DFT results

We ran r2SCAN meta-GGA on an In atom (bonded to 5 O; 3.88 Å from the defect) at an O vacancy holding two H (charge +2; as one H on metal and a hydroxyl; the missing O was bonded to 3 In; nearest metals In at 1.8 Å, In at 2.3 Å, In at 2.3 Å, In at 3.2 Å and In at 3.6 Å) in In-Ga-Zn oxide (amorphous, 10:1:1 metal atomic ratio) (remark: such values missed their lab check, which had only other elements; a learned potential made the glass) and found that its quadrupole coupling constant C_Q of ¹¹⁵In is 171 MHz and its quadrupole asymmetry parameter η is 0.56.
When an In atom (bonded to 5 O at 2.03 to 2.17 Å) in amorphous InGaZnO4 of low density (5.53 g/cm³) (defect-free, quenched sample 4) is calculated with r2SCAN with semicore states (remark: such values missed their lab check, which had only other elements; a learned potential made the glass; the sign means little, as η is near 1), the quadrupole coupling constant C_Q of ¹¹⁵In is 225 MHz.
We ran HSE06 on r2SCAN geometries on an In atom (with a share of the trapped electrons; neighbours O at 2.08, 2.26, 2.30 and 2.30 Å; nearest metal Zn at 2.89 Å; 1.92 Å from the defect) at an O vacancy (charge 0; the missing O was bonded to 2 In and 1 Zn; nearest metals In at 1.7 Å, Zn at 1.8 Å, In at 1.9 Å, In at 3.3 Å and Zn at 3.3 Å) in amorphous In-Ga-Zn oxide (In:Ga:Zn = 3:1:1) (remark: such values missed their lab check, which had only other elements; a learned potential made the glass; it may ionize in a larger cell; includes a lasting rearrangement of the glass) and found that its quadrupole coupling constant C_Q of ¹¹⁵In is -385 MHz and its quadrupole asymmetry parameter η is 0.53.
We ran LAK on r2SCAN geometries on an In atom (bonded to 6 O; 3.78 Å from the defect) at interstitial H (charge -1; as H on metal; nearest metals Zn at 1.6 Å, In at 2.0 Å, Zn at 2.8 Å, Zn at 3.5 Å and Zn at 3.6 Å) in amorphous In-Ga-Zn oxide (In:Ga:Zn = 2:1:2) (remark: such values missed their lab check, which had only other elements; a learned potential made the glass; usually not the lowest form at this charge) and found that its quadrupole coupling constant C_Q of ¹¹⁵In is -263 MHz.